compound & symmetry & system & functional & harmonic mean of the directional hole effective masses [mₑ] \\
\hline
Ga2Al4P5As & Cm & +3% biaxial strain in the (001) plane & DFT (LDA) & 0.265 \\